When tetragonal pentatungsten trisilicide (W5Si3) (#140) (biaxially strained by +1.6% in the (110) plane, cell otherwise fixed) is calculated with r²SCAN, the mean distance to the nearest neighbour is 2.540 Å, the shortest distance from W to its first shell of neighbours is 2.506 Å and the longest distance from W to its first shell of neighbours is 3.264 Å.